crystal  symmetry  case  method  remark  result
Li₅Cd₄  P3̄m1, no. 164  -  MACE-MPA-0 (machine-learned potential)  without LO-TO splitting  highest phonon wavenumber at q = 0 (without LO–TO splitting) 320 cm-1
HfAg5  P4/mmm  +2% biaxial strain in the (001) plane  r2SCAN  doubtful  longest center-to-vertex distance in the Ag coordination polyhedron 3.020 angstrom
NaLuO₂  P6₃/mmc, no. 194  under 4 GPa pressure  HSE06  -  calculated electronic band gap 5.52 eV
LuTi₂Co₃  P4/mmm, no. 123  -  PBEsol  -  DOS near EF (about ±0.4 eV) 0.908 states/eV per atom; spin polarization ratio near the Fermi energy -2.12 %; largest atomic spin magnetic moment 0.245 μB
SrPbMgO₂ICl  Cm, no. 8  -  HISS+SOC  -  volume per atom 23.4 Å^3/atom
Mg₃Zr₂  R3̄m, no. 166  biaxial ε∥ = +2%, (0001) plane  rVV10  -  volume per atom 24.0 Å^3/atom
Rb₃TlIn₄Se₄  Cm, no. 8  -  PBEsol  -  average distance from Rb to its 14 nearest neighbors 3.847 angstrom; average distance from Tl to its 14 nearest neighbors 3.836 angstrom
Ti6PtSn  Pm-3  -  MS-B86bl  -  E_f -0.51 eV atom⁻¹